DFT results

- Lu₇InO₁₂ (Pm): r2SCAN+rVV10 electron effective mass m* 0.63 m0
- B₂NP (P-4m2): TASK electron effective mass m* 0.29 m0
- In₃Al₃P₅Sb (Cm): r2SCAN meta-GGA electron effective mass m* 0.19 m0
- BaMg3Se4 (P63/mmc): DFT (PBEsol) (remark: doubtful) electron effective mass m* 0.65 m0
- MgHgS2 (Pmc21): PBEsol+D3(BJ) electron effective mass m* 0.15 m0
- YTaO₄ (Cmc2₁): HSEsol electron effective mass m* 1.51 m0
- BeHg₃S₂Se₂ (Fmm2): r2SCAN meta-GGA electron effective mass m* 0.07 m0
- BaSrLaTaO6 (R3): MS1 electron effective mass m* 0.95 m0